DFT results

DFT-r2SCAN run on an extra Ir atom in amorphous Ti47N33O20, relaxed from the largest voids, mean over sites (remark: a learned potential made the glass) finished: net Bader charge on Ir at the saddle point of the lowest-barrier jump = -0.87 e, VB(Ir) at the TS of the lowest-Ea hop = 23.8 Å^3, Ir magmom at the transition state of the easiest hop = 0.0 Bohr magnetons, first-neighbor distance of Ir at the saddle of the hop with the lowest activation energy = 2.15 Å
rev-vdW-DF2//r2SCAN+rVV10 run on In(acac)3 adsorbed on hydroxylated β-Ga2O3(010), with 5.8 terminal OH and 5.8 bridging OH per nm², coverage 0.49 per nm², intact (remark: not checked against measurements; partly dissociated, with a bond stretched by over 18%) finished: adsorption energy E_ads (negative = exothermic) = -1.22 eV
scalar-relativistic ωB97M-V run on an isolated pair of neutral Os atoms, lowest electronic state found, classical scattering by the repulsive part of the potential, by centre-of-mass energy (remark: not checked against measurements) finished: transport cross section at 100 eV = 5.13 Å², transport cross section at 300 eV = 3.57 Å², transport cross section at 1000 eV = 2.19 Å², transport cross section at 3000 eV = 1.30 Å²
r2SCAN+rVV10 on rescaled r2SCAN geometries run on TiSi2 (titanium disilicide) in Cmcm, no. 63, F bound to the Si vacancy, lowest-energy Si site, F coordinated by 3 Ti and 3 Si, vacancy formation energy included, F referenced to F2 gas and Si to the pure element (remark: not checked against measurements) finished: heat of solution without zero-point correction = -1.33 eV, solution energy including r2SCAN zero-point energy = -1.30 eV
optB88-vdW//rev-vdW-DF2 run on MoO(NH)Cl4* rearrangement to MoO(HCl)NCl3* over Mo/N-terminated β-Mo2N(001) (remark: this method puts whole depositions too far uphill) finished: ΔrE for separately adsorbed species = 0.28 eV
DFT-r2SCAN run on amorphous InGaZnO4 (a-InGaZnO4), Ga atom (bonded to 6 O; 2.75 Å from the defect) at interstitial H (charge -1; as H on metal; nearest metals In at 1.8 Å, In at 1.8 Å, Ga at 2.7 Å, Ga at 3.1 Å and In at 3.2 Å) (remark: such values missed their lab check; a learned potential made the glass; usually not the lowest form at this charge) finished: NQCC C_Q for Ga-71 = 12.5 MHz, ηQ = 0.74
PBEsol ΔSCF on HSE06 geometries run on SiO2-capped Si0.75Ge0.25(110) pseudomorphically strained to silicon, mean line of the regular Ge atoms inside the Si0.75Ge0.25 in a stack (remark: one small model of the interface) finished: Ge 2p binding-energy shift from gaseous GeH4, with the solid referenced to the VBM of Si0.75Ge0.25 and the gas to the vacuum level = -7.56 eV
LAK on r2SCAN geometries run on amorphous Ga-Zn oxide (Ga:Zn = 1:1), Ga atom (neighbours O at 1.83, 1.83, 1.84 and 1.87 Å; nearest metal Zn at 3.10 Å; 2.27 Å from the defect) at interstitial H (charge +1; as a hydroxyl; nearest metals Ga at 2.3 Å, Zn at 2.3 Å, Ga at 2.4 Å, Ga at 2.6 Å and Zn at 2.8 Å) (remark: such values missed their lab check; a learned potential made the glass) finished: NQCC C_Q for Ga-71 = 4.7 MHz, ηQ = 0.62
DFT-r2SCAN run on substitutional fluorine impurity (F_O) in amorphous In-Ga-Zn-O of composition In:Ga:Zn = 3:1:2, charge +1, as a fluoride ion, with F bonded to Ga at 1.96 Å, Zn at 2.25 Å, In at 2.25 Å, Zn at 2.32 Å (remark: a learned potential made the glass) finished: harmonic frequency of the defect's highest localized mode with the host clamped = 383 cm^-1, net charge on that F (Bader partitioning) = -0.80 e
rev-vdW-DF2 run on substitutional Sb at a top-layer Si site of the Si-terminated NiSi2(111) surface finished: h_Sb above the clean-surface top atomic plane = 0.59 Å, Sb offset from the lattice site = 0.59 Å, shortest Sb–Ni distance = 2.60 Å, shortest Sb–Si distance = 2.99 Å, Bader charge of the antimony atom = 0.29 e, maximum host-atom displacement = 0.03 Å
CCSD(T)//PBE0-D3(BJ) run on the gas-phase reaction SnH3(SiH3) → SnH2 + SiH4 (remark: not checked against measurements) finished: ΔH^‡(298 K), single step = 138.4 kJ/mol
CCSD(T)//ωB97X-D3(BJ) run on gas-phase dissociative electron attachment e⁻ + SeEtF → SeEt + F⁻ (remark: not checked against measurements) finished: Eth (thermochemical, 0 K) = 0.15 eV
ωB97X-D3(BJ) run on gaseous BiCl⁻, doublet, anion of: bismuth monochloride finished: ZPE = 0.017 eV, harm. freq. = 271 cm^-1
ωB97M-V//ωB97X-D3(BJ) run on gas-phase dissociation Nb(SiH3)Cl4⁺ (rearranged) → NbCl4⁺ + SiH3 (remark: not checked against measurements) finished: 0 K dissociation energy = 1.91 eV
ωB97M-V//r2SCAN+rVV10 run on silicon (100) surface, 2×1 dimer reconstruction, with one hydrogen atom on each dimer atom, inhibitor layer of aniline (bound by aniline → C6H6N* + H*, opening a bond of the surface), 1.18 nm² periodic slab model (remark: r2SCAN+rVV10 missed its lab check on layers' densities and losses; this layer may not form) finished: saturation packing density, limited by available sites or by a loss of over 0.5 eV in energy gain relative to the first molecule = 3.4 molecules per nm²
PBEsol on HSE06 geometries run on Si2N2O in Cmc21, B on Si's site, charge 0, spin 1/2, about C1 symmetry, nucleus: Si with 1 O at 1.61 Å and 3 N at 1.69 to 1.81 Å, 1.81 Å from the atom with the most spin, mean of 2 alike (remark: the isotropic part lacks core polarization) finished: ²⁹Si a_iso = 17.7 MHz, ²⁹Si anisotropic HFCC A_aniso (A∥ = A_iso + 2A_aniso) = 0.20 MHz
rev-vdW-DF2 run on Sc7Cl12 in R-3 (remark: not checked against measurements; has imaginary modes; open d shells are described poorly without a U) finished: formation energy = -2.0 eV atom⁻¹
RPBE + defect scattering theory run on WSi2 (tungsten disilicide) in I4/mmm, no. 139, vacancy on the Si sublattice (remark: not checked against measurements; only the initial slope, as a whole at.% may add far less; may not be converged with the cell's size) finished: average residual resistivity per at.% over crystal directions, dilute limit = 123 μΩ cm per at.%
rev-vdW-DF2 run on the reaction CH3NH* → CH3N* + H* on Si/Ti-terminated Ti5Si3(0001) (remark: this method missed its lab check; the program warned about an electronic state) finished: intrinsic activation energy of the surface step, from the adsorbed reactant = 0.36 eV
r2SCAN on HSE06 geometries run on ZnO (zinc oxide), Se substitutional on O, charge +1, spin 1/2, about C1 symmetry, nucleus: O with 4 Zn at 1.92 to 2.00 Å, 3.28 Å from the atom with the most spin (remark: rough, as it's sensitive to the k-mesh; in a test radical the isotropic part was over 25% off the all-electron value) finished: ¹⁷O isotropic hyperfine coupling constant = -3.33 MHz, axial component of the ¹⁷O hyperfine tensor, (A∥ − A_iso)/2 = -3.88 MHz
DFT-r2SCAN run on Ti at the Σ5 (210)[001] symmetric tilt grain boundary in fcc Ir, substituting for Ir 1.9 Å from the boundary plane, one solute atom per 0.83 nm² (remark: this method missed its lab check) finished: energy change on moving the solute from a substitutional site in bulk Ir to the segregation site = 0.06 eV
PBE0-D3(BJ) on r2SCAN+rVV10 geometries run on amorphous fluorinated silicon oxide (SiOF) with 7 at.% fluorine (simulation cell Si36F8O68), reaction Si-F + H2O → Si-OH + HF of one molecule with one Si-F bond, for one representative 1.58 Å bond, attacked Si with Si–F 1.58 Å and Si–O 1.60, 1.62 and 1.62 Å, leaving F bonded to 1 Si (remark: not checked against measurements; the glass is a bond-switching model) finished: encounter complex energy relative to the infinitely separated molecule and glass = -0.38 eV
ωB97M-V/SMD//B3LYP-D4 run on second transition state (TS2) on the pathway in which OH⁻ attacks GeH(SiH3)2-SiH3 (a cluster representing SiGe) in water and breaks its Ge–Si bond, 3 further explicit waters, etchant at 1 mol/L, direct path with no adduct; at this point: H transfer finished: intrinsic atomic orbital (IAO) charge on the Ge center = 0.46 e, q_IAO(leaving Si) = 0.03 e
ωB97M(2)//PBE0-D3(BJ) run on gas-phase reaction LaCp3 + HF → LaCp2F + CpH (remark: not checked against measurements) finished: ΔrH(298 K) = -1.3 kJ/mol
r2SCAN-D4//ωB97X-D3(BJ) run on electron-induced loss of a singly charged chlorine cation from gas-phase GeClBr leaving neutral GeBr and 2 free electrons (remark: not checked against measurements) finished: Eth (thermochemical, 0 K) = 17.10 eV
PBE0-D3(BJ)//ωB97X-D3(BJ) run on the gas-phase dissociative ionization e⁻ + TaO(OMe) → Ta(OMe)⁺ + O + 2 e⁻ (remark: not checked against measurements; a ground state's spin is unsure) finished: Eth (thermochemical, 0 K) = 14.42 eV
transition-state theory on HSE06-D3(BJ)//r2SCAN+rVV10 run on non-crystalline Ta2O5 with 4.7 surface OH groups per square nanometer, tetrakis(dimethylamido)hafnium adsorbed on a full inhibitor layer of butylphosphonic acid (bound by BuPO3H2 + OH* → PC4H10O3* + H2O; 4.7 per nm²), 1.27 nm² periodic slab model (remark: not checked against measurements; one patch of a glass that a learned potential made; the slab has a lower form; with estimated vibrations) finished: 150 °C rate constant for desorption as the intact molecule, as log10(k/s⁻¹) = 11.8
scalar-relativistic r2SCAN run on free pair of neutral krypton and rhenium atoms, minimum-energy electronic state among those found finished: HOMO level at 1.4 Å separation = -4.59 eV, HOMO level at 1.5 Å separation = -4.15 eV, HOMO level at 1.6 Å separation = -3.76 eV, HOMO level at 1.8 Å separation = -3.30 eV, HOMO level at 2 Å separation = -3.75 eV, HOMO level at 2.2 Å separation = -4.28 eV
TASK run on an O vacancy near the interface of nitrided SiO2 on the polar faces of 4H-SiC, 2.3 Å into the amorphous SiO2 from interface 2, the C face, (000-1), of 4H-SiC against nitrided SiO2, at a site bonded to 2 Si (remark: one site in one model; a metastable level in HSE06; not converged with the cell's size; the same calculation in HSE06 missed its lab check) finished: (+2/+1) charge transition level above the VBM of 4H-SiC = 1.09 eV
r2SCAN+rVV10 run on La+Ta co-substituted Hf0.5Zr0.5O2 with the tetragonal P42/nmc structure (cation-site fractions: 12.5% La, 12.5% Ta), fully relaxed Hf12Zr12La4Ta4O64 supercell, one special quasi-random structure (remark: not checked against measurements; the tetragonal cell is distorted, and is tetragonal only on average) finished: shortest pseudocubic lattice parameter = 5.159 Å, length of the middle pseudocubic axis = 5.173 Å, long-axis lattice parameter of the pseudocubic cell = 5.206 Å
LAK on r2SCAN geometries run on amorphous indium zinc oxide with an atomic In:Zn ratio of 2:1, Zn atom (bonded to 4 O; 1.99 Å from the defect) at an O vacancy (charge +2; the missing O was bonded to 1 In and 3 Zn; nearest metals Zn at 2.0 Å, Zn at 2.0 Å, Zn at 2.3 Å, In at 2.7 Å and In at 3.3 Å) (remark: such values missed their lab check; a learned potential made the glass) finished: C_Q (e²qQ/h) of ⁶⁷Zn = -21.9 MHz
PBE0-D3(BJ)//ωB97X-D3(BJ) run on gas-phase dissociative ionization e⁻ + ZnMe(hmds) → ZnMe⁺ + hmds + 2 e⁻, hmds: bis(trimethylsilyl)amido (remark: not checked against measurements) finished: Eth (thermochemical, 0 K) = 11.22 eV